DFT results

V_As defect in the interface region of Al2O3 on In0.5Ga0.5As(110), 5.0 Å into the In0.5Ga0.5As from interface 1, the upper (110) face of In0.5Ga0.5As against Al2O3, at a site bonded to 2 Ga + 2 In | DFT-HSE06 (remark: one site in one model; one charge is only metastable; includes a wider rearrangement of the stack; this method missed its lab check) | transition level above valence band of In0.5Ga0.5As (+1/0): 0.73 eV | transition level below conduction band of In0.5Ga0.5As (+1/0): -0.21 eV | transition level above valence band of amorphous Al2O3 (+1/0): 4.78 eV | transition level below conduction band of amorphous Al2O3 (+1/0): 0.66 eV